Relaxed structures from a DFT study of one Mn atom on free-standing monolayer 1H-MoSe2 with two neighbouring empty Se columns

They can include metastable forms and reference structures, such as a clean host or a free molecule. Learned potentials proposed many of the starting structures, and made any amorphous part.

A slab (MnMo27Se50, net moment 1 μB), relaxed in r2SCAN+rVV10:
78
Lattice="14.8664 8.5831 0 -14.8664 8.5831 0 0 0 17" pbc="T T F"
Se -9.019 10.02 6.734
Se -0.834 12.884 6.693
Se 2.526 12.896 6.745
Se 0.784 4.106 6.775
Se -2.453 4.222 6.768
Se 4.106 4.17 6.792
Se -5.793 4.308 6.792
Se 7.482 4.337 6.774
Se -4.112 7.138 6.77
Se -0.802 7.101 6.784
Se 2.498 7.068 6.806
Se 5.817 7.145 6.788
Se -7.423 7.178 6.78
Se 9.181 7.229 6.797
Se 12.654 7.352 6.79
Se -13.889 9.141 6.767
Se -5.726 10.043 6.761
Se -2.459 9.996 6.752
Se 0.869 10.006 6.808
Se 4.153 10.004 6.805
Se 7.452 10.051 6.792
Se 10.847 10.06 6.778
Se -4.045 12.959 6.796
Se 5.723 12.953 6.837
Se -10.871 7.369 6.857
Mo -2.362 2.364 8.448
Mo 2.453 5.114 8.442
Mo -4.119 5.234 8.438
Mo -0.83 5.166 8.441
Mo 5.803 5.225 8.433
Mo 9.139 5.307 8.427
Mo -5.748 8.128 8.428
Mo -2.459 8.089 8.423
Mo 0.847 8.06 8.436
Mo 4.156 8.073 8.447
Mo 7.476 8.138 8.442
Mo -9.04 8.165 8.447
Mo 10.881 8.188 8.445
Mo -10.631 10.794 8.446
Mo -7.355 11.012 8.425
Mo -4.073 10.991 8.417
Mo -0.845 10.962 8.418
Mo 9.119 10.991 8.447
Mo 0.822 13.561 8.424
Mo -2.344 13.931 8.425
Mo 0.314 2.293 8.465
Mo -7.433 5.287 8.451
Mo 13.981 8.648 8.483
Mo -12.017 8.924 8.496
Mo 2.528 10.993 8.459
Mo 5.79 10.994 8.459
Mo 4.043 13.924 8.487
Mn 1.653 15.438 9.8
Se -4.045 12.948 10.049
Se 0.79 4.142 10.121
Se -2.455 4.232 10.116
Se 4.112 4.174 10.089
Se -5.781 4.312 10.098
Se 7.49 4.334 10.08
Se -0.814 7.112 10.08
Se 2.491 7.07 10.076
Se 5.82 7.134 10.093
Se -7.394 7.189 10.101
Se -4.106 7.15 10.087
Se 9.178 7.214 10.077
Se 12.612 7.31 10.116
Se -8.995 10.043 10.14
Se -2.461 9.999 10.083
Se 0.835 9.997 10.065
Se 4.156 9.991 10.107
Se 7.462 10.04 10.107
Se -5.718 10.051 10.083
Se 10.845 10.056 10.114
Se -0.845 12.854 10.126
Se 5.752 12.941 10.098
Se -10.755 7.377 10.169
Se 2.485 12.903 10.223
Se 0.935 0.641 10.307

A slab (MnMo27Se50, net moment 3 μB), relaxed in r2SCAN+rVV10:
78
Lattice="14.8664 8.5831 0 -14.8664 8.5831 0 0 0 17" pbc="T T F"
Se 0.741 4.119 6.749
Se -2.455 4.338 6.701
Se -4.129 7.18 6.739
Se -0.804 7.168 6.739
Se -9.056 10.029 6.727
Se -2.463 10.031 6.734
Se -5.757 10.056 6.737
Se -0.842 12.903 6.696
Se 0.871 0.512 6.782
Se 4.069 4.15 6.779
Se -5.798 4.315 6.765
Se 7.451 4.351 6.75
Se 2.489 7.084 6.775
Se -7.441 7.19 6.764
Se 5.8 7.163 6.764
Se 9.19 7.237 6.775
Se -10.874 7.386 6.837
Se 0.865 10.034 6.764
Se 4.114 10.058 6.782
Se 7.452 10.07 6.771
Se 10.931 10.071 6.777
Se -4.099 12.931 6.754
Se 2.4 13.043 6.822
Se 5.689 12.979 6.819
Se -2.208 15.801 6.775
Mo 0.12 2.344 8.424
Mo -2.248 2.573 8.409
Mo 2.437 5.126 8.41
Mo 5.772 5.231 8.407
Mo -7.45 5.293 8.428
Mo -4.145 5.285 8.405
Mo -0.836 5.261 8.403
Mo 9.121 5.306 8.404
Mo -5.764 8.149 8.406
Mo -2.466 8.125 8.395
Mo 0.844 8.101 8.405
Mo 4.137 8.107 8.415
Mo 7.474 8.15 8.411
Mo -9.055 8.177 8.438
Mo 10.916 8.165 8.413
Mo -10.691 10.749 8.435
Mo -7.381 11.032 8.405
Mo -4.104 11.001 8.398
Mo -0.814 10.964 8.401
Mo 2.463 11.029 8.438
Mo 5.769 11.022 8.433
Mo 9.144 10.998 8.414
Mo -2.421 13.852 8.422
Mo 0.608 13.88 8.441
Mo -12.087 8.851 8.504
Mo 4.041 13.987 8.482
Mo -0.363 16.158 8.458
Se 2.482 7.084 10.041
Se 9.187 7.231 10.041
Se 10.935 10.074 10.046
Se 0.746 4.15 10.067
Se 4.072 4.165 10.056
Se -5.777 4.314 10.065
Se -2.453 4.346 10.108
Se 7.456 4.354 10.058
Se -7.397 7.194 10.08
Se -4.117 7.184 10.061
Se -0.813 7.17 10.059
Se 5.804 7.155 10.056
Se -2.468 10.023 10.058
Se 0.835 10.007 10.062
Se 4.124 10.032 10.074
Se -9.021 10.064 10.12
Se -5.748 10.06 10.065
Se 7.468 10.057 10.066
Se -4.114 12.917 10.06
Se -0.869 12.852 10.125
Se 5.735 12.953 10.08
Se -2.261 15.787 10.076
Se 0.752 0.615 10.232
Se -10.734 7.396 10.204
Se 2.395 12.993 10.151
Mn 1.697 15.469 10.304

A slab (MnMo27Se50, net moment 1 μB), relaxed in r2SCAN+rVV10:
78
Lattice="14.8664 8.5831 0 -14.8664 8.5831 0 0 0 17" pbc="T T F"
Se -2.428 4.361 6.693
Se 10.769 10.029 6.745
Se -0.817 12.882 6.734
Se 0.903 4.029 6.79
Se 4.152 4.241 6.777
Se -5.772 4.326 6.808
Se 7.491 4.36 6.792
Se -0.758 7.105 6.796
Se 2.533 7.099 6.796
Se -7.453 7.225 6.784
Se -4.117 7.212 6.752
Se 5.842 7.185 6.792
Se 9.22 7.231 6.837
Se -10.84 7.349 6.775
Se -14.009 8.956 6.767
Se -2.442 10.018 6.761
Se 0.878 10.016 6.774
Se -9.12 10.095 6.768
Se -5.766 10.073 6.77
Se 4.143 10.054 6.788
Se 7.451 10.066 6.804
Se -4.075 12.921 6.78
Se 2.422 13.023 6.792
Se 5.736 12.967 6.806
Se -2.186 15.811 6.858
Mo 4.091 2.362 8.448
Mo -2.67 2.589 8.424
Mo -0.767 5.146 8.425
Mo 2.513 5.147 8.445
Mo -7.446 5.318 8.436
Mo -4.087 5.332 8.418
Mo 5.822 5.272 8.447
Mo -2.448 8.113 8.418
Mo 0.889 8.096 8.427
Mo 4.173 8.121 8.442
Mo -9.114 8.217 8.441
Mo -5.768 8.166 8.424
Mo -0.789 10.944 8.425
Mo -7.411 11.031 8.438
Mo -4.09 10.995 8.429
Mo 2.486 11.026 8.433
Mo 5.777 11.028 8.447
Mo -2.412 13.827 8.447
Mo 0.66 13.891 8.446
Mo 4.066 13.983 8.442
Mo 1.363 2.233 8.483
Mo 9.159 5.292 8.451
Mo 7.489 8.153 8.459
Mo 10.9 8.201 8.488
Mo -12.175 8.663 8.465
Mo 9.119 10.978 8.459
Mo -0.267 16.027 8.496
Mn -1.46 0.931 9.802
Se -0.767 7.11 10.05
Se 0.888 4.087 10.116
Se 4.149 4.244 10.114
Se 7.488 4.348 10.098
Se -5.763 4.359 10.065
Se -2.449 4.386 10.126
Se 2.521 7.109 10.077
Se -7.437 7.23 10.08
Se -4.113 7.213 10.084
Se 5.827 7.182 10.106
Se 9.194 7.213 10.098
Se -10.811 7.326 10.12
Se -2.44 10.007 10.084
Se 0.871 10.011 10.081
Se -9.111 10.091 10.116
Se -5.758 10.062 10.087
Se 4.131 10.057 10.093
Se 7.438 10.07 10.107
Se -0.808 12.849 10.14
Se -4.081 12.89 10.101
Se 2.422 13.017 10.09
Se 5.74 12.972 10.076
Se 10.795 10.061 10.223
Se -2.237 15.707 10.17
Se -13.916 8.951 10.307

A slab (MnMo27Se50, net moment 1 μB), relaxed in r2SCAN+rVV10:
78
Lattice="14.8664 8.5831 0 -14.8664 8.5831 0 0 0 17" pbc="T T F"
Se -13.917 8.95 6.693
Se 10.794 10.06 6.777
Se -2.238 15.705 6.831
Se 0.887 4.086 6.884
Se 4.149 4.243 6.886
Se 7.487 4.347 6.902
Se -5.764 4.358 6.935
Se -2.45 4.385 6.874
Se 2.521 7.108 6.923
Se -7.438 7.229 6.92
Se -4.114 7.212 6.916
Se 5.826 7.181 6.894
Se 9.194 7.212 6.902
Se -10.812 7.324 6.88
Se -2.441 10.006 6.916
Se 0.871 10.01 6.919
Se -9.112 10.09 6.884
Se -5.759 10.061 6.913
Se 4.131 10.055 6.907
Se 7.437 10.069 6.893
Se -0.809 12.848 6.86
Se -4.081 12.889 6.899
Se 2.421 13.015 6.911
Se 5.739 12.97 6.924
Se -0.768 7.109 6.95
Mn -1.46 0.93 7.2
Mo 1.362 2.231 8.517
Mo 9.158 5.29 8.549
Mo 7.488 8.152 8.541
Mo 10.899 8.2 8.513
Mo -12.176 8.662 8.535
Mo 9.118 10.977 8.541
Mo -0.268 16.025 8.504
Mo 4.09 2.361 8.552
Mo -2.671 2.588 8.576
Mo -0.767 5.145 8.575
Mo 2.513 5.146 8.555
Mo -7.447 5.316 8.564
Mo -4.088 5.331 8.582
Mo 5.822 5.27 8.553
Mo -2.448 8.112 8.582
Mo 0.888 8.095 8.573
Mo 4.172 8.119 8.558
Mo -9.115 8.216 8.559
Mo -5.769 8.165 8.576
Mo -0.79 10.943 8.575
Mo -7.412 11.03 8.562
Mo -4.091 10.994 8.571
Mo 2.486 11.025 8.567
Mo 5.776 11.027 8.553
Mo -2.413 13.826 8.553
Mo 0.66 13.89 8.554
Mo 4.065 13.982 8.558
Se -2.187 15.81 10.142
Se 0.902 4.028 10.21
Se 4.151 4.24 10.222
Se -5.773 4.325 10.192
Se 7.49 4.359 10.208
Se -0.759 7.104 10.204
Se 2.532 7.098 10.204
Se -7.453 7.224 10.217
Se -4.118 7.212 10.248
Se 5.841 7.184 10.208
Se 9.219 7.23 10.163
Se -10.841 7.348 10.225
Se -14.01 8.954 10.233
Se -2.443 10.017 10.239
Se 0.877 10.015 10.226
Se -9.121 10.094 10.232
Se -5.767 10.072 10.23
Se 4.142 10.053 10.212
Se 7.45 10.064 10.196
Se -4.076 12.92 10.22
Se 2.421 13.022 10.208
Se 5.735 12.966 10.194
Se -2.429 4.36 10.307
Se 10.768 10.028 10.255
Se -0.817 12.881 10.266

A slab (MnMo27Se50, net moment 3 μB), relaxed in r2SCAN+rVV10:
78
Lattice="14.8664 8.5831 0 -14.8664 8.5831 0 0 0 17" pbc="T T F"
Se 0.991 0.647 6.704
Se -2.197 15.786 6.729
Se 0.75 4.192 6.792
Se -5.767 4.304 6.828
Se -2.44 4.338 6.784
Se 7.46 4.314 6.823
Se 2.494 7.099 6.823
Se 5.834 7.149 6.821
Se -10.916 7.194 6.801
Se -7.508 7.19 6.836
Se -4.149 7.194 6.807
Se -0.821 7.19 6.803
Se 9.237 7.213 6.826
Se 0.861 10.01 6.801
Se 4.162 10.008 6.809
Se 7.521 10.028 6.821
Se -5.798 10.052 6.818
Se -2.458 10.055 6.801
Se 10.965 10.081 6.833
Se -4.041 12.925 6.812
Se -0.717 12.932 6.793
Se 2.452 12.932 6.793
Se 5.772 12.887 6.82
Se 4.083 4.198 6.86
Se -9.213 10.028 6.863
Mo -0.321 16.331 8.297
Mo 0.281 2.404 8.45
Mo 10.977 8.155 8.447
Mo -2.264 2.541 8.498
Mo 2.452 5.173 8.479
Mo 5.784 5.233 8.469
Mo -7.448 5.258 8.473
Mo -4.128 5.293 8.468
Mo -0.831 5.292 8.47
Mo -12.663 7.786 8.464
Mo -9.204 8.133 8.489
Mo -5.81 8.142 8.467
Mo -2.478 8.149 8.461
Mo 0.843 8.108 8.462
Mo 4.158 8.093 8.464
Mo 7.522 8.119 8.466
Mo -7.467 10.983 8.471
Mo -4.104 11.01 8.462
Mo -0.779 10.986 8.457
Mo 2.497 10.976 8.458
Mo 5.82 10.964 8.466
Mo 9.185 10.979 8.478
Mo 4.084 13.849 8.466
Mo -5.702 13.866 8.457
Mo -2.332 13.884 8.45
Mo 0.864 13.951 8.457
Mo 4.012 2.333 8.553
Se 2.073 1.255 9.987
Se 0.747 4.224 10.135
Se -5.768 4.31 10.119
Se 4.102 4.253 10.142
Se 7.471 4.322 10.11
Se 2.489 7.116 10.111
Se -7.491 7.182 10.115
Se -4.145 7.202 10.12
Se -0.822 7.2 10.124
Se 5.835 7.154 10.112
Se 9.25 7.209 10.086
Se -9.162 10.03 10.147
Se 0.861 10.014 10.113
Se 4.156 10.011 10.115
Se 7.509 10.022 10.119
Se 10.963 10.043 10.137
Se -5.788 10.055 10.116
Se -2.453 10.057 10.118
Se -4.038 12.935 10.102
Se -0.714 12.928 10.121
Se 2.447 12.921 10.128
Se 5.767 12.88 10.116
Se -2.124 15.819 10.121
Se -2.457 4.368 10.158
Se -10.898 7.146 10.159
Mn -0.977 0.891 10.296

A slab (MnMo27Se50, net moment 3 μB), relaxed in r2SCAN+rVV10:
78
Lattice="14.8664 8.5831 0 -14.8664 8.5831 0 0 0 17" pbc="T T F"
Mn -0.985 0.891 6.704
Se -2.458 4.369 6.84
Se -10.9 7.148 6.839
Se -9.159 10.03 6.85
Se 0.746 4.224 6.862
Se -5.769 4.311 6.88
Se 4.104 4.255 6.855
Se 7.47 4.323 6.888
Se 2.489 7.116 6.888
Se -7.492 7.182 6.884
Se -4.146 7.201 6.878
Se -0.822 7.199 6.875
Se 5.835 7.155 6.886
Se 9.249 7.209 6.912
Se 0.86 10.014 6.885
Se 4.155 10.012 6.883
Se 7.508 10.023 6.88
Se 10.962 10.044 6.862
Se -5.788 10.054 6.883
Se -2.454 10.056 6.881
Se -4.04 12.933 6.895
Se -0.716 12.926 6.878
Se 2.445 12.921 6.871
Se 5.765 12.881 6.883
Se -2.128 15.816 6.877
Se 2.084 1.261 7.014
Mo 4.016 2.334 8.444
Mo 0.282 2.401 8.546
Mo -2.263 2.542 8.5
Mo 2.452 5.173 8.518
Mo 5.784 5.234 8.529
Mo -7.449 5.258 8.525
Mo -4.129 5.293 8.531
Mo -0.831 5.291 8.528
Mo -12.669 7.79 8.533
Mo -9.205 8.134 8.509
Mo -5.811 8.142 8.531
Mo -2.478 8.148 8.538
Mo 0.842 8.108 8.537
Mo 4.158 8.093 8.534
Mo 7.522 8.119 8.533
Mo -7.466 10.983 8.527
Mo -4.105 11.009 8.536
Mo -0.779 10.985 8.542
Mo 2.496 10.975 8.541
Mo 5.819 10.965 8.533
Mo 9.185 10.979 8.52
Mo -5.702 13.866 8.541
Mo -2.336 13.882 8.548
Mo 4.082 13.85 8.532
Mo 0.859 13.951 8.542
Mo 10.975 8.154 8.552
Mo -0.324 16.328 8.7
Se 4.084 4.199 10.138
Se -9.21 10.028 10.137
Se 0.751 4.189 10.204
Se -5.768 4.304 10.171
Se -2.44 4.338 10.215
Se 7.46 4.315 10.175
Se 2.494 7.099 10.175
Se 5.834 7.149 10.178
Se -10.92 7.197 10.196
Se -7.509 7.19 10.162
Se -4.15 7.194 10.192
Se -0.821 7.189 10.195
Se 9.236 7.212 10.173
Se 0.86 10.009 10.198
Se 4.161 10.009 10.19
Se 7.52 10.029 10.178
Se -5.799 10.052 10.18
Se -2.459 10.054 10.197
Se 10.965 10.08 10.166
Se -4.043 12.924 10.187
Se -0.72 12.931 10.206
Se 2.45 12.932 10.205
Se 5.77 12.887 10.179
Se 0.985 0.645 10.296
Se -2.201 15.783 10.269
